DFT results

## gallium nitride, Sc dopant on a Ga site neighboring a N self-interstitial (Sc_Ga–Nᵢ), charge +2, spin 1/2, about Cs symmetry, nucleus: N with 3 Ga at 1.92 to 1.96 Å and 1 Sc at 2.03 Å, 2.8 Å from the atom with the most spin, mean of 2 alike
HSE06 hybrid DFT results
¹⁴N Fermi contact hyperfine constant: 2.56 MHz
axial part b of the ¹⁴N hyperfine interaction (A∥ = a_iso + 2b): 1.04 MHz
¹⁴N NQCC: -2.13 MHz
electric field gradient asymmetry parameter: 0.18
local spin population from Voronoi analysis: 0.017 electrons
atomic s spin population ρs (PAW sphere): 0.001 electrons